DFT results

Formula & Case & Functional & Remark & Result \\
\hline
dehydrated amorphous SiO$_{2}$ with strained, exposed Si sites and 1.4 free OH/nm² & N atom (bonded to 2 H and C, and to Si of the surface; donating an H bond to O) of intact adsorbed (3-aminopropyl)triethoxysilane, coverage 0.69 × 10¹⁴ cm⁻² & HSE06 ΔSCF on r2SCAN+rVV10 geometries & not checked against measurements; one small patch, and a learned potential made the glass; the surface is metastable, as it has a lower form & core-level N 1s binding-energy shift (relative to N bonded to 2 H and C in gaseous APTES) 2.46 eV \\
amorphous InGaZnO$_{4}$ surface with OH at an areal density of 6.9 nm⁻² & N atom (in C4H13N2OTi; bonded to 2 C and Ti) of the adsorbed product of the step O-Ti(NMe2)3* + H2O → O-Ti(NMe2)2(OH)* + HNMe2 (earlier: Ti(NMe2)4 binds at O-H and loses NMe2 as HNMe2), coverage 0.86 × 10¹⁴ cm⁻² & r2SCAN ΔSCF on r2SCAN+rVV10 geometries & not checked against measurements; one small patch, and a learned potential made the glass; the surface is metastable, as it has a lower form; the product may have lower forms & N 1s core-level shift with respect to N bound to 2 C and Ti in gaseous Ti(NMe2)4 -0.14 eV; initial-state part of the N 1s shift (relative to N bonded to 2 C and Ti in gaseous Ti(NMe2)4) 0.75 eV; final-state (screening) part of the N 1s shift (relative to N bonded to 2 C and Ti in gaseous Ti(NMe2)4) -0.89 eV \\